Q: What does r²SCAN give for CaNb2N2 in P63/mmc?
A: The formation energy from the elements is -1.11 eV/atom.

Task: estimate the r²SCAN result for Ra3Fe4O8Cl2 in C2/m.
Answer: formation energy from the elements -2.17 eV/atom

Q: What does r²SCAN give for GeSbI2 in P3m1?
A: The formation energy from the elements is -0.22 eV/atom.

Task: estimate the r²SCAN+U result for potassium nickel trichloride in Pm-3m.
Answer: formation energy from the elements -1.49 eV/atom

Task: estimate the r²SCAN result for HoOsGa3 in Pm-3m.
Answer: formation energy from the elements -0.55 eV/atom

Q: What does r²SCAN give for Hf3Ta2Si3C in P63/mcm?
A: The formation energy from the elements is -0.88 eV/atom.

Q: What does r²SCAN+U give for Zn2FeScO5 in P63/mmc?
A: The formation energy from the elements is -2.31 eV/atom.

Task: estimate the r²SCAN+U result for Ca2NiIrO6 in P21/c.
Answer: formation energy from the elements -2.03 eV/atom

Task: estimate the r²SCAN+D4 result for Au4TeI2 in C2/m.
Answer: formation energy from the elements -0.04 eV/atom

Q: What does r²SCAN+rVV10 give for SrLaTcN4 in Pnma?
A: The formation energy from the elements is -1.11 eV/atom.

Q: What does GGA-PBE give for CaIn2P2 in R-3m?
A: The formation energy from the elements is -0.61 eV/atom.

Q: What does GGA-PBE give for V5Pd in P-3m1 (spin polarization neglected)?
A: The formation energy from the elements is -0.05 eV/atom.